Computed values

crystal  space group  case  method  remark  result
Ir2NiPt2  R-3m  -  PET-OMat-S (machine-learned potential)  without LO-TO splitting  top optical phonon 242 cm-1
AlMn  Pm-3m  +1% biaxial strain parallel to (111)  HSE06  -  lowest optical phonon at the zone centre (negative if imaginary) 270.8 cm⁻¹
BaAs3  C2/m  +1.6% biaxial strain in the (001) plane, other dimensions held  PBEsol  -  lowest optical phonon at the zone centre (negative if imaginary) 44.07 cm⁻¹
Hf3Pd2Ta  P4mm  at the lattice parameters of Hf3ZrPd2  r²SCAN  -  density of states within about 0.2 eV of the Fermi level 0.648 states/eV per atom; Drude plasma energy (mean over directions) 3.600 eV; Drude plasma energy (in the basal plane) 4.059 eV; Drude plasma energy (along c) 2.438 eV; resistivity times mean free path, ρλ (mean over directions) 17.05 10⁻¹⁶ Ω m²; resistivity times mean free path, ρλ (in the basal plane) 13.69 10⁻¹⁶ Ω m²